Computed values

An O atom (bonded to 1 In and 3 Zn at 1.93 to 2.36 Å) in InGaZnO4 with an amorphous structure (defect-free, quenched sample 8) was studied in LAK on r2SCAN geometries (remark: such values missed their lab check; a learned potential made the glass), where its quadrupole coupling C_Q of ¹⁷O equals 1.71 MHz.